Simulation summary

* Sm2Ir3Ge5 in Ibam: DFT-r2SCAN plasma frequency 2.48 eV, r.m.s. Fermi speed 3.61 ×10⁵ m/s, resistivity–mean free path product (ρλ) 32.1 ×10⁻¹⁶ Ω m², lowest plasma frequency ω_p 2.37 eV, maximum Drude plasma frequency 2.60 eV, resistivity × MFP along the best axis 30.0 ×10⁻¹⁶ Ω m²
* ordered Sr0.5Ca0.5Pt2 in F-43m: DFT-r2SCAN plasma frequency 4.66 eV, r.m.s. Fermi speed 4.78 ×10⁵ m/s, resistivity–mean free path product (ρλ) 11.9 ×10⁻¹⁶ Ω m²